{"formula": "Bi4S3Te3", "sg": "R3m", "xc": "PBE+D3(BJ)", "E_f [eV atom⁻¹]": -0.37}
{"formula": "trigonal SiSSe", "sg": "P3m1, trigonal", "xc": "r²SCAN+D3(BJ)", "cell volume per atom [Å3/atom]": 19.7}
{"formula": "monoclinic TaVO5", "sg": "Cm, monoclinic", "case": "+1.5% uniaxial strain along [100]", "xc": "PBE", "orientationally averaged effective hole mass (harmonic average) [m0]": 2.224}
{"formula": "cubic RuO4", "case": "at 0.5 GPa", "xc": "rev-vdW-DF2", "orientationally averaged effective hole mass (harmonic average) [m0]": 3.656}
{"formula": "cubic Sc3YN", "sg": "Pm-3m, cubic", "xc": "LDA", "min. optical phonon freq. at Γ (imag. as negative) [cm⁻¹]": 168.1}
{"formula": "monoclinic Rb2TaNbO6", "sg": "Pm, monoclinic", "case": "on the lattice of K2TaNbO6", "xc": "PBEsol", "mean nearest-neighbour distance [Å]": 2.111, "mean bond length between the Rb site and its 12 nearest neighbours [Å]": 2.825}
{"formula": "MoS2", "case": "2D sheet, +0.5% biaxial strain in its plane", "xc": "HSE06", "remark": "doubtful: the step to a band edge, which was taken from another method's bands, may not hold here", "calculated band gap [eV]": 0.00}
{"formula": "monoclinic CoPtNi2", "sg": "C2/m, monoclinic", "xc": "PET-OMat-S (machine-learned potential)", "B_0 [GPa]": 179}